Calculated properties

Crystal, Symmetry, Case, Theory, Remark, (-1/-2) defect level above the top of the valence band [eV], (-1/-2) defect level below the bottom of the conduction band [eV], (-2/-3) defect level above the top of the valence band [eV], (-2/-3) defect level below the bottom of the conduction band [eV], (-3/-5) defect level above the top of the valence band [eV], (-3/-5) defect level below the bottom of the conduction band [eV]
wurtzite BeO, P63mc, interstitial Ta, DD-RSH-CAM, "a lower state may be missing; not converged with the cell's size; spin-orbit coupling matters here, and is left out; less sure for a partly filled d or f shell; the host's gap may be too wide; this method missed its lab check", 9.12, 2.55, 9.91, 1.75, 10.61, 1.05